First-principles data

Al cluster of 5 atoms on β-Si3N4(10-10) carrying 4.5 NH2/nm² and 4.5 NH/nm², minimum-energy configuration found, non-reacted with the surface by DFT (PBEsol) (remark: the same calculation in r2SCAN+rVV10 missed its lab check) → ΔE per atom relative to bulk metal 1.34 eV, binding energy per atom relative to free atoms (positive = bound) 2.47 eV, reaction energy for dissociation into adsorbed fragments of 3 and 2 atoms 1.99 eV